Simulation summary

Crystal & Space group & Case & Theory & Result & experiment \\
\hline
cubic spinel AgIn5S8 & #216 & +2% equibiaxial strain in (001) & SevenNet-0 (machine-learned potential) & total energy per atom referenced to zero strain 1.737 meV/atom; mean biaxial stress (tension positive) 0.570 GPa & - \\
Cu & #139 & - & r2SCAN & calculated electronic band gap 0.0 eV & Cu (Fm-3m): band gap 0 eV (a metal, no gap) \\
InOH & #70 & fixed InOF cell & PBE & mean nearest-neighbour (NN) spacing 2.111 angstrom; mean distance d_avg of the 2 nearest atoms from the H site 2.073 angstrom & - \\
Cd3Hg2S3Se2 & R3m & -0.5% biaxial strain in the (0001) plane & r2SCAN & lowest zone-center optical phonon frequency (negative if imaginary) 15.94 1/cm & - \\